Computed values

| compound | symmetry | case | measured | method | remark | result |
|---|---|---|---|---|---|---|
| MgZn4STe4 | I-4 | - | - | PBE0-1/3 | - | average volume per atom 27.6 Å^3/atom |
| Sr2SnPbSi | Pm | on the lattice of Sr2SnSiGe | - | HSE06 | without LO-TO splitting | maximum zone-center phonon frequency (no LO-TO splitting) 331 1/cm |
| Cd2Zn3 | P-3m1 | - | - | PBEsol | - | density of states within about 0.2 eV of the Fermi energy 0.228 states/eV per atom |
| YAsO3 | R3m | - | - | RS-DDH | - | calculated direct gap Eg,dir 6.895 eV |
| NaPtPS4 | I4/mcm | under 1.5 GPa | - | PBEsol | - | calculated direct gap Eg,dir 1.590 eV |
| Zr3MnO | Pm-3m | [110] axis strained uniaxially by -1% | - | PBEsol | - | density of states within about 0.2 eV of the Fermi energy 0.853 states/eV per atom; spin polarisation near the Fermi level -17.51 %; maximum atom-resolved spin moment 3.379 μ_B; energy relative to the unstrained structure 0.827 meV per atom; applied uniaxial stress (σ > 0 for tension) -1.526 GPa |
| Li2AuCl | Fm-3m | - | - | LDA | - | lowest zone-centre optic mode frequency (negative when imaginary) 35.54 1/cm |
| LaRhGa3 | Fmm2 | - | - | PBEsol | - | average volume per atom 19.3 Å^3/atom |
| Zr3Ir2NiZnAl2 | Amm2 | with the lattice vectors of Ti3Ir2NiZnAl2 | - | r2SCAN | - | calculated bandgap 0.00 eV |
| NbRuSi | P-6m2 | biaxial ε∥ = +1%, (10-10) plane | - | rev-vdW-DF2 | - | density of states within about 0.2 eV of the Fermi energy 0.545 states/eV per atom; average Fermi velocity 5.191 10⁵ m/s; energy relative to the unstrained structure 3.311 meV per atom; average of the two in-plane principal stresses (tension taken as positive) 3.381 GPa |
| BaCa2Bi2 | P-3m1 | - | - | PBEsol+D3(BJ) | - | formation enthalpy -0.94 eV per atom |
| La2PdZnAs2O2 | P-4m2 | biaxial ε∥ = +0.8%, (110) plane | - | PBEsol | - | lowest zone-centre optic mode frequency (negative when imaginary) 56.87 1/cm |
| Ta4CuNiAl4 | Amm2 | - | - | LDA | - | density of states within about 0.2 eV of the Fermi energy 0.580 states/eV per atom |
| BaVN3 | Cmcm | under 16 GPa | - | HSE06 | - | lowest zone-centre optic mode frequency (negative when imaginary) -430.4 1/cm |
| D03-ordered Fe3Al | - | biaxial ε∥ = -1%, (001) plane | unstrained Fe3Al (Fm-3m): saturation moment per atom = 1.3 μB | HSE12s | doubtful: the cells may be in different spin or electronic states, so their differences needn't come from the stated change | magnetization M 2.26 μ_B/atom |
| LiGaSTe | Cc | - | - | PET-OMAD-S+D3(BJ) (machine-learned potential) | - | Debye temperature (elastic) 231.6 K |